HSE06 hybrid DFT run on C DB (C3≡C•, central C on a top-layer Si site) near the SiO2/4H-SiC interface (polar faces, model 4), 0.9 Å into the 4H-SiC from interface 1, the Si face, (0001), of 4H-SiC against SiO2, total charge 0, reaction: C• + H2S → C-SH + H (remark: one path at one site in one model; the released atom ends up bonded, not free; not checked against measurements) finished: forward activation energy = 1.02 eV, reverse reaction barrier = 2.32 eV, energy change of the reaction (products minus reactants) = -1.30 eV
rev-vdW-DF2//r2SCAN+rVV10 run on H-terminated Si(001)-2×1 (except at the reaction site), reaction InCl3(g) → InCl2* + Cl* (dissociative adsorption) at the two atoms of one dimer (bare Si and bare Si), 2.36 nm² supercell (remark: not checked against measurements) finished: reaction energy relative to the separated reactants = -2.93 eV
r2SCAN+rVV10 on rev-vdW-DF2 geometries run on clean Co(0001) single-crystal surface, ordered monolayer of the alcohol C4H10O (R-OH → RO* + ½ H2, R = butyl) (remark: this kind of calculation missed its lab check) finished: most favourable monolayer density in terms of energy per molecule (of 3.81, 4.76 and 5.44) = 3.81 molecules/nm²
r2SCAN with half a core hole run on a-InGaZnO4 (cooling rate 3 K/ps), O atom (of a hydroxyl; neighbours In at 2.19 Å (which has 6 O), In at 2.21 Å (6 O), In at 2.26 Å (6 O); H at 1.021 Å; 1.02 Å from the defect) at interstitial H (charge +1; as a hydroxyl; nearest metals Ga at 2.5 Å, Ga at 2.6 Å, In at 2.6 Å, In at 2.7 Å and In at 2.7 Å) (remark: such values missed their lab check; a learned potential made the glass) finished: chemical shift of the O K absorption edge onset vs. the same atom with the defect absent = 1.50 eV, shift in the center of gravity of the O K-edge absorption relative to the same atom without the defect = 1.71 eV